Simulation summary

| Crystal | Symmetry | System | Functional | Result |
|---|---|---|---|---|
| Ag2GeSiS4 | Pmn21 | - | r²SCAN | electron occupation of the 3p subshell per sulfur atom 4.7; S 3p-band center vs. VBM (occupied states) -3.21 eV |
| TlAuI$_6$ | P-1 | - | r2SCAN+rVV10 | shortest Au–I bond length 2.65 angstrom; nearest-neighbour spacing d(I–I) 2.83 angstrom; shortest Tl–I bond length 3.47 angstrom |
| Ca$_2$MgRh$_4$Ga$_3$ | P-4m2 | - | r²SCAN | hyperbolic bandwidth 0.00 eV; mean interband ε″ (800–2500 nm) 44 |
| Sr$_2$MgNi$_3$Ge$_4$ | P-4m2 | - | r²SCAN | G 45.1 GPa; Young's modulus of elasticity 115 GPa; Poisson's ratio 0.27; density 6.00 g/cc; bulk modulus (K) 83.5 GPa; universal anisotropic index 0.25 |
| ScPtCu$_2$ | I4/mmm | - | r²SCAN | ρλ figure of merit along the worst transport axis 14.7 ×10⁻¹⁶ Ω m² |
| Ti$_2$CoRh$_2$CuAl$_2$ | P-4m2 | - | r²SCAN | d ln μ/d ln V of the magnetic moment μ 1.17; bulk modulus (K) 183 GPa |
| Mg2MnPd4Sb | R-3m | - | r²SCAN | shortest Mg–Pd bond length 2.67 angstrom; shortest Mn–Pd bond length 2.72 angstrom; shortest Pd–Sb bond length 2.77 angstrom |
| ScHfCS | P-3m1 | - | r²SCAN | absolute value of the nuclear quadrupole coupling constant of hafnium 51.4 MHz; highest zero-field quadrupole resonance frequency of the Hf nuclei 11.0 MHz; electric field gradient V$_{zz}$ at S 2.39 ×10²¹ V/m²; EFG asymmetry (S) 0.00; absolute value of the nuclear quadrupole coupling constant of sulfur 4.02 MHz; highest zero-field quadrupole resonance frequency of the S nuclei 2.01 MHz |
| Pb3Zr2TiO9 | Cm | - | r2SCAN shifted to the HSE06 gap | n (λ = 589 nm, E at 20° to a) 2.35; n (λ = 589 nm, E at 20° to c) 2.42; refractive index n along [010] at λ = 589 nm 2.44 |
| Rb$_2$NpBr$_2$Cl$_4$ | I4/mmm | - | r2SCAN+rVV10 shifted to the HSE06 gap | energy at which direct absorption first reaches 1 per micrometre 3.74 eV; theoretical absorption onset relative to the band gap 0.12 eV; energy at which direct absorption first reaches 10 per micrometre 4.94 eV; coefficient of direct absorption for 589 nm light 0.00 per μm; ideal solar cell efficiency η (thickness L = 0.5 μm, direct absorption) 0.2 % |
| Fe$_2$AsP$_3$ | Pm | recoil-free γ-ray resonance absorption by iron-57 | r²SCAN | average isomer shift relative to α-Fe 0.09 mm/s |
| Cs6HBr5 | C2/m | - | r2SCAN+rVV10 shifted to the HSE06 gap | zero-frequency electronic refractive index 1.63; electronic part of the relative permittivity (ε$_{el}$) 2.66; RI at 589 nm 1.66; double refraction at long wavelengths 0.000; birefringence at 589 nm 0.001; Abbe's number 31 |